Simulation summary

| compound | space group | functional | remark | calculated band-gap energy [eV] |
|---|---|---|---|---|
| Ge1 Nb1 Sc1 | I4/mmm, tetragonal | r²SCAN | - | 0.0 |
| Ba1 O8 Pd1 V2 | P-3, trigonal | HSE | - | 3.3 |
| Al1 Fe1 O4 Zn1 | Imma, orthorhombic | GW (G₀W₀@r²SCAN) | - | 3.1 |
| B2 Ge1 Ru5 Zr2 | P4/mbm, tetragonal | HSE | - | 0.0 |
| Ac1 Nd2 Te6 Tl3 | C2/m, monoclinic | HSE | 4f levels left out | 1.2 |
| Li2LaAtO6 | R-3 | HSE | - | 3.0 |
| ScIrAu2 | P4/mmm | HSE | - | 0.0 |
| Cu3 Po2 Se2 Ta1 | Cmm2, orthorhombic | r²SCAN+rVV10 | - | 1.1 |